Computed values

Pt<sub>5</sub>Pd [C2/m, No. 12], [010] axis strained uniaxially by -1.5% by r²SCAN → DOS within ~0.2 eV of E<sub>F</sub> 1.702 states/eV per atom, strain energy per atom 2.245 meV per atom, axial stress under uniaxial loading (tensile positive) -3.549 GPa
Ru<sub>2</sub>TaP<sub>2</sub> [P-3m1, No. 164], constrained to the TaNi<sub>2</sub>P<sub>2</sub> lattice by PBEsol → DOS within ~0.2 eV of E<sub>F</sub> 0.628 states/eV per atom
TaMoTiC<sub>3</sub> [P3m1, No. 156], [0001] axis strained uniaxially by -2% by rSCAN → DOS within ~0.2 eV of E<sub>F</sub> 0.389 states/eV per atom
Mo<sub>2</sub>PtSe<sub>4</sub>Te<sub>2</sub> [P-6m2, No. 187] by PBEsol → DOS within ~0.2 eV of E<sub>F</sub> 0.250 states/eV per atom
Pt<sub>3</sub>W [Pm-3n, No. 223] by TASK → DOS within ~0.2 eV of E<sub>F</sub> 0.297 states/eV per atom
CaAlBr6 [Fm-3m] by r²SCAN → DOS within ~0.2 eV of E<sub>F</sub> 0.952 states/eV per atom
ZnAg<sub>3</sub>Y<sub>4</sub> [P4/mmm, No. 123], -2% (001) biaxial strain by LDA → DOS within ~0.2 eV of E<sub>F</sub> 0.741 states/eV per atom
U₄Ir₄TlIn [P4/m], under biaxial strain of +0.75% in the (001) plane by PBEsol → DOS within ~0.2 eV of E<sub>F</sub> 1.993 states/eV per atom, spin polarisation of the electronic states near the Fermi level 42.17 %, largest local magnetic moment (spin contribution) 0.632 μB, strain energy per atom 1.142 meV per atom, mean in-plane normal stress in the tension-positive convention 1.277 GPa